Al2NP (P3m1) / HSE / theoretical minimum direct band gap: 0.181 eV
PdHgPb4 (I422), -1% uniaxial strain along [001] / AM05 / DOS within ~0.2 eV of E_F: 0.401 states/eV per atom / strain-induced change in total energy: 0.445 meV per atom / uniaxial stress (tension positive): -0.535 GPa
orthorhombic monocalcium ferrite (CaFe₂O₄) (No. 63) / GGA-PBEsol / DOS within ~0.4 eV of E_F: 0.677 states/eV per atom / spin polarization near E_F: -32.08 % / maximum spin magnetic moment on a single atom: 3.120 μ_B [measured: CaFe2O4 (Pnma): ordered moment = 4 μB (for Fe, 4.2 K)]
WC-type tantalum monoarsenide / PET-MAD-S 1.6 (machine-learned potential) / formation enthalpy: -0.63 eV per atom
monoclinic Pd2 Sr2 Zn1 (No. 15) / rev-vdW-DF2 (remark: doubtful: it includes the strain energy of another functional's geometry) / formation enthalpy: -0.58 eV per atom
monoclinic Lu1 O8 Sc1 Ta2 (No. 3), -2.25% (001) biaxial strain, out-of-plane dimension fixed / GGA-PBEsol / orientationally averaged effective hole mass (harmonic average): 2.241 m₀ / strain-induced change in total energy: 15.57 meV per atom / mean in-plane stress (negative in compression): -9.017 GPa
rhombohedral Ge2 Sb1 Ta1 (No. 160) / MACE-MPA-0 (machine-learned potential) (remark: doubtful: it relaxed to a cell whose proportions differ from the given one's by over 8%; without LO-TO splitting) / ω_max(Γ): 178 cm^-1
zincblende copper monobromide, ε = +1.6% along [110], all other strain components zero / GFN1-xTB (tight binding) / softest optical mode frequency at q = 0 (negative if unstable): 162.5 cm^-1
rhombohedral Al1 Ga1 In2 S6 (No. 146) / HSE06@PBE / theoretical minimum direct band gap: 2.035 eV
trigonal Ag2 Cd1 Sn1 (No. 156), -1.5% equibiaxial strain in (101̄0) / MACE-MPA-0 (machine-learned potential) / volume: 21.3 Å3/atom
rhombohedral Co8 Nb3 Ta1 (No. 160), +2% equibiaxial strain in (0001) / GGA-PBE / lattice parameter a: 4.847 angstrom / length of lattice vector c: 22.96 angstrom / calculated density: 9.929 g/cc / ⟨d_NN⟩: 2.496 angstrom / shortest Ta–neighbor distance in the first coordination shell: 2.772 angstrom / distance from Ta to its farthest first-shell neighbor: 2.972 angstrom
orthorhombic Hf1 O8 Ti3 (No. 71), +2.25% equibiaxial strain in (001) / AM05 / orientationally averaged effective hole mass (harmonic average): 2.222 m₀ / strain-induced change in total energy: 19.83 meV per atom / mean in-plane stress (negative in compression): 12.48 GPa